cubic CuSi (Pm-3m, No. 221); r2SCAN; volume 13.2 Å³ per atom
cubic VRu₃ (Pm-3m, No. 221); PBEsol (remark: doubtful: the k-mesh, or the interpolation on it, may be too coarse; without LO-TO splitting); top optical phonon 204 cm⁻¹
monoclinic CaPtAs₂O₈ (C2/m, No. 12), biaxial ε_∥ = -1%, (001) plane; vdW-DF3-opt1; volume 12.8 Å³ per atom
tetragonal CoNi₂Cu (P4/mmm, No. 123), lattice parameters set to CoPt₂Cu values; PBEsol+DMFT; largest lasting moment of a d shell in the paramagnet 1.673 μB; largest instantaneous moment of a d shell 1.902 μB
tetragonal TiIrRuAl₆ (P4mm, No. 99); PBEsol; lowest optical phonon at the zone centre (negative if imaginary) 92.79 cm⁻¹
orthorhombic CsBrF₂ (Pnnm, No. 58); r²SCAN+D3(BJ)-ATM (remark: doubtful); mean electron mass 2.43 electron masses
rhombohedral CdB₂GeO₆ (R-3, No. 148); HSE06+BSE; binding energy of the lowest direct exciton 0.448 eV; energy of the lowest bright exciton 5.357 eV; refractive index at 589 nm with excitons 1.889
B2 AuZn (Pm-3m, No. 221); HSE06 (remark: without LO-TO splitting); top optical phonon 137 cm⁻¹
tetragonal Ti₂CO (I4₁/amd, No. 141); HSE06; density of states within about 0.2 eV of the Fermi level 0.278 states/eV per atom; shear modulus (Hill average) 176.1 GPa; Young's modulus (Hill average) 425.7 GPa; elastic constant C11 578.1 GPa; elastic constant C12 119.8 GPa; elastic constant C13 116.2 GPa
rhombohedral ordered Ga₀.₇₅Al₀.₂₅P₀.₂₅As₀.₇₅ (R3m, No. 160), biaxial ε_∥ = -2.4%, (11-20) plane; HSE06; volume 21.5 Å³ per atom
orthorhombic ordered In₀.₅Ga₀.₅As (Pmm2, No. 25); PBEsol (remark: doubtful); mean Fermi velocity 10.54 10⁵ m/s
rhombohedral Al₅P₂As₂N (R3m, No. 160); HSE06; volume 19.2 Å³ per atom
orthorhombic ordered Mg₀.₅Cd₀.₅As₂ (F222, No. 22); LDA; volume 23.3 Å³ per atom
orthorhombic TiNb₂ (Cmcm, No. 63); HSE06; volume 17.5 Å³ per atom
tetragonal PdNi₂Ga (P4/mmm, No. 123), biaxial ε_∥ = -0.8%, (110) plane; r2SCAN; lattice constant a 3.647 Å; lattice constant c 3.681 Å; density 9.957 g/cm³; mean distance to the nearest neighbour 2.560 Å; shortest distance from Ga to its first shell of neighbours 2.560 Å; longest distance from Ga to its first shell of neighbours 2.598 Å
tetragonal AuCu₂Zn (I-4m2, No. 119); MACE-MPA-0 (machine-learned potential); volume 14.1 Å³ per atom
ScCuMnGe2 (I-4m2), on the lattice of YCuMnGe2; PBEsol; lowest optical phonon at the zone centre (negative if imaginary) 90.56 cm⁻¹
cubic Ni₂Si (Fm-3m, No. 225); PBEsol; energy of formation -0.43 eV per atom [experimental value: Ni2Si (anti-PbCl2 type, low-temperature form, Pnma): formation enthalpy = -132 kJ/mol (298 K)]
cubic HfCo₃B (Pm-3m, No. 221); rSCAN; energy of formation -0.32 eV per atom
monoclinic ordered KYSe₁.₅S₀.₅ (Cm, No. 8); PBEsol (remark: doubtful: it relaxed to a cell whose proportions differ from the given one's by over 8%); mean electron mass 0.62 electron masses
tetragonal YIrNiP₂ (I-4m2, No. 119); r2SCAN; resistivity times mean free path, ρλ (along c) 8.812 10⁻¹⁶ Ω m²
rhombohedral BaAuNiGa (R3m, No. 160); PBEsol (remark: without LO-TO splitting); top optical phonon 203 cm⁻¹
monoclinic H₂SO₄ (C2/c, No. 15); LDA; lowest optical phonon at the zone centre (negative if imaginary) 61.99 cm⁻¹
rhombohedral SnCd₄Se₂Te₃ (R3m, No. 160); PET-OMAD-S (machine-learned potential); energy of formation -0.34 eV per atom